First-principles data

Q: What does PBEsol give for InGa3As3Sb [Cm]?
A: The lattice constant a is 13.79 Å, the lattice constant b is 4.162 Å, the lattice constant c is 7.213 Å, the density is 5.458 g/cm³, the mean distance to the nearest neighbour is 2.498 Å and the β of the conventional cell is 99.82 °.

Q: What does SevenNet-0 (machine-learned potential) give for HfZrMo3W [R3m]?
A: The bulk modulus is 200 GPa.

Task: estimate the PBEsol result for Ge2SnSiO8 [P1].
Answer: formation energy -1.89 eV per atom

Task: estimate the PBEsol result for cubic vanadium carbide (001) (18.5 Å film).
Answer: surface energy 1.48 J/m²
In the lab, VC (Fm-3m) shows a mean surface energy of 1.35 J/m².